First-principles data

With DFT (r2SCAN), we obtain for Pd₆CuAs (No. 139) an electron occupation of the 4p subshell per arsenic atom of 3.3 and a centre of gravity of the occupied As 4p states with respect to the Fermi energy of -5.32 eV.
Calculations on Cs₃TlF₆ (No. 139) with DFT (r2SCAN) yield an ab-plane hole mass of 1.1 m_e.
Calculations on Mg(NH₃)₂Cl₂ (No. 74) with r2SCAN+rVV10 shifted to the HSE06 gap yield a static refractive index n(0) of 1.62, a clamped-ion dielectric permittivity ε(∞) of 2.62, a refractive index at 589 nm of 1.64, a birefringence in the long-wavelength limit of 0.038, a birefringence at 589 nm of 0.038 and an Abbe's number of 57.
Calculations on BaSrMg₂Sn₂ (No. 164) with DFT (r2SCAN) yield a NN Mg–Sn separation of 2.90 angstrom, a NN Sr–Mg separation of 3.44 angstrom and a NN Ba–Sn separation of 3.75 angstrom.
With hybrid DFT (HSE06), we obtain for NpO₂(SO₄) (No. 14) a theoretical electronic band gap of 3.40 eV.
With DFT (r2SCAN), we obtain for TiFe₄Pd (No. 216) an average Ti Bader charge of 1.42 e, an average Fe Bader charge of -0.16 e and an average Pd Bader charge of -0.79 e.
With r2SCAN+U, we obtain for LiTl2MoF6 (Fm-3m) a cell volume per atom of 14.6 Å3/atom.
With DFT (r2SCAN), we obtain for YRh4ZnIn2 (P4/mmm) an average interband ε₂ between 800 and 2500 nm of 25.